{"compound": "In-Ga-Zn oxide (amorphous, 1:1:4 metal atomic ratio)", "system": "O atom (neighbours Zn at 1.98 Å (which has 5 O), Zn at 2.02 Å (4 O), Zn at 2.06 Å (4 O), In at 2.08 Å (3 O); 4.28 Å from the defect) at an O vacancy holding one H (charge 0; as H on metal; the missing O was bonded to 1 In and 2 Zn; nearest metals Zn at 1.6 Å, In at 2.1 Å, In at 2.5 Å, Ga at 3.0 Å and Zn at 3.0 Å)", "method": "HSE06 on r2SCAN geometries", "remark": "not checked against measurements; a learned potential made the glass; this form is never the stable one in HSE06", "isotropic ¹⁷O hyperfine coupling [MHz]": -46.6, "principal ¹⁷O hyperfine value (smallest in size) [MHz]": -33.0, "principal ¹⁷O hyperfine value (middle in size) [MHz]": -33.5, "principal ¹⁷O hyperfine value (largest in size) [MHz]": -73.3}